DFT results

- K2C4N4IBr (space group C2/m): DFT (r2SCAN) (remark: doubtful: the cell and its end members may not have kept one structure) enthalpy of mixing ΔH_mix from the C2/m end members KC2N2I and KC2N2Br 0.748 meV/atom